DFT results

| Compound | Symmetry | System | Functional | Remark | Theoretical widest gap near the Fermi level [eV] | Theoretical gap between filled and empty levels [eV] |
|---|---|---|---|---|---|---|
| Cd3HgS3Se | P3m1 | - | mBJ | - | 1.521 | 1.521 |
| GaAlPAs | R3m, No. 160 | Cd(Ga), 1 in 7 | r2SCAN+D3(BJ) | - | 1.468 | 0.000 |
| MgZnAl4O8 | F-43m, No. 216 | neutral v(O) (next to 3 Al and 1 Zn), 28-atom cell | HSE06@PBE | - | 3.667 | 3.667 |
| GaAl5N6 | P31m | neutral N vacancy (site 1 of 3), 36-atom cell | LDA | doubtful: the moment doesn't fit the electron count, so bands are partly filled on this k-mesh | 2.444 | 0.000 |